First-principles data

cubic Al2Ca intermetallic (Fd-3m, no. 227); PBEsol + defect scattering theory (remark: not checked against measurements); residual resistivity per at.% of excess Al (dilute limit, with Al on Ca's site as the compensating defect): 6.06 μΩ cm
cubic Al2Lu intermetallic (Fd-3m, no. 227); PBEsol + defect scattering theory (remark: not checked against measurements); residual resistivity per at.% of excess Al (dilute limit, with Al on Lu's site as the compensating defect): 21.7 μΩ cm; residual resistivity per at.% of excess Lu (dilute limit, with Lu on Al's site as the compensating defect): 36.8 μΩ cm